Calculated properties

MnPS3 (space group C2/m), Ti substituting for Mn, 1 in 6
functional: rev-vdW-DF2
net magnetic moment of the simulation cell (spin only): 2.998 μB
maximum spin magnetic moment on a single atom: 4.164 μB

TaScSrBaO6 (space group No. 216)
functional: HSE06 hybrid DFT
computed VBM–CBM gap: 4.68 eV

rutile (titanium(IV) oxide), (1 0 0) slab, film 11.5 angstroms in thickness
functional: r2SCAN meta-GGA
electron affinity (EA): 5.51 eV
measured: TiO2 (rutile, P42/mnm): electron affinity 4 eV (single crystal, vacuum-reduced n-type, derived using Au work function 4.9 eV, Au Schottky barrier height)

wurtzite AlN (space group P63mc)
functional: MACE-MPA-0 (machine-learned potential)
second-order elastic constant C44: 101.4 GPa
Voigt-Reuss-Hill Poisson ratio ν_VRH: 0.246
longitudinal acoustic velocity (polycrystalline average): 10.00 km s⁻¹
vt (polycrystal): 5.806 km s⁻¹
θD from elastic constants: 871.1 K
measured: C44 120 GPa (wurtzite, 300 K), Poisson's ratio 0.25 (hexagonal, ceramic), longitudinal speed of sound 10127 m/s (wurtzite), transverse speed of sound 6333 m/s, or 6.333 km/s (wurtzite), Debye temperature 988 K (300 K)

yttrium monoaluminate, film with its surfaces parallel to the (11-20) planes, roughly 11 angstroms thick
functional: HSE06@PBE
electron affinity (EA): 2.13 eV

RuZrBa2O6 (space group No. 123)
functional: DFT-LDA
net magnetization: 0.05 μB per atom

Ge3Si3N8 (space group Pm), Sb substituting for Ge (site 2 of 3), 1 in 6
functional: DFT (PBEsol)
remark: doubtful
net magnetic moment of the simulation cell (spin only): 0.500 μB
maximum spin magnetic moment on a single atom: 0.103 μB

B3P2As (space group No. 119)
functional: DFT (PBEsol)
remark: doubtful
mean high-frequency relative permittivity: 9.553
direction-averaged n(0): 3.091

(11-20) ordered In0.5Al0.5Sb surface (space group No. 156), film 6.7 angstroms in thickness
functional: PET-OMat-S (machine-learned potential)
E_surf: 0.38 J/m²

aluminium antimonide (space group No. 156), neutral aluminum vacancy, (0001) biaxial strain ε = -0.75%, 36-atom cell, Al-rich limit
functional: DFT-LDA
remark: doubtful: it includes the strain energy of another functional's geometry
defect formation enthalpy ΔHf: 2.58 eV

Pd2CoMn (space group No. 47)
functional: DFT (PBE)
mean atomic volume: 14.1 Å³/atom

HfTiN (space group Cmmm), (100) surface, 10.4 Å film
functional: RPBE
density of electronic states g(E) within roughly 0.2 eV on either side of the Fermi level: 0.639 states/eV per atom

Al6PAs5 (space group No. 6), neutral antisite arsenic on the aluminum sublattice (site 5 of 6), 24-atom simulation cell
functional: HSE03
net magnetic moment of the simulation cell (spin only): 0.000 μB
maximum spin magnetic moment on a single atom: 0.000 μB

ordered W0.75Mo0.25Se2 (space group No. 187), iodine substituting for selenium (site 2 of 4), substituted fraction x = 1/32
functional: r2SCAN meta-GGA
remark: doubtful: it includes the strain energy of another functional's geometry
substitution energy E_sub: 2.20 eV

BiCaS2F (space group No. 129), atomically thin sheet, layer count 2
functional: r2SCAN+D3(BJ)-ATM
electron affinity (EA): 4.21 eV

Fe5Co (space group Cmmm)
functional: DFT (PBE)
unit-cell parameter a: 2.833 Å
b: 4.019 Å
c-axis lattice parameter: 12.06 Å
density: 8.176 g cm⁻³
average nearest-neighbor distance ⟨dNN⟩: 2.456 Å
shortest interatomic distance d_min: 2.452 Å